First-principles data

Calculations on vacancy-assisted diffusion of substitutional vanadium on silver sites in 3C-silver (path: the lowest for long-range travel) with GGA-PBEsol (remark: a rival form or path lies close; this method missed its lab check) yield a migration volume (positive if pressure raises the barrier) of 2.5 Å³, a slope of the migration barrier with tensile biaxial strain in the (111) plane (minimum over orientations) of -31 meV/%, a slope of the migration barrier with tensile biaxial strain in the (111) plane (maximum over orientations) of -12 meV/%, a slope of the migration barrier with tensile strain under uniaxial stress along [100] (minimum over orientations) of -63 meV/% and a slope of the migration barrier with tensile strain under uniaxial stress along [100] (maximum over orientations) of 27 meV/%.
With GGA-PBEsol, we obtain for molybdenum interstitial migration in cubic diamond (carbon) (path: the lowest for long-range travel, charge 0) (remark: the same calculation in r2SCAN missed its lab check) a migration volume (positive if pressure raises the barrier) of 1.4 Å³, a slope of the migration barrier with tensile biaxial strain in the (001) plane (minimum over orientations) of -330 meV/%, a slope of the migration barrier with tensile biaxial strain in the (001) plane (maximum over orientations) of 100 meV/%, a slope of the migration barrier with tensile strain under uniaxial stress along [110] (minimum over orientations) of -291 meV/% and a slope of the migration barrier with tensile strain under uniaxial stress along [110] (maximum over orientations) of 150 meV/%.
With HSE, we obtain for titanium interstitial migration in zircon-type hafnium silicate (path: the lowest for long-range travel along one line, charge +4) (remark: depends on the cell's size; a rival form or path lies close; not checked against measurements) a migration volume (positive if pressure raises the barrier) of 0.3 Å³, a slope of the migration barrier with tensile biaxial strain in the (001) plane of -68 meV/%, a slope of the migration barrier with tensile strain under uniaxial stress along [100] (minimum over orientations) of -104 meV/% and a slope of the migration barrier with tensile strain under uniaxial stress along [100] (maximum over orientations) of 39 meV/%.
With HSE, we obtain for sulfur interstitial migration in rutile tin dioxide (P42/mnm, #136) (path: the lowest for long-range travel along one line, charge +2) (remark: a rival form or path lies close; not checked against measurements) a migration volume (positive if pressure raises the barrier) of -3.7 Å³, a slope of the migration barrier with tensile biaxial strain in the (001) plane of -24 meV/%, a slope of the migration barrier with tensile strain under uniaxial stress along [100] (minimum over orientations) of -50 meV/% and a slope of the migration barrier with tensile strain under uniaxial stress along [100] (maximum over orientations) of 40 meV/%.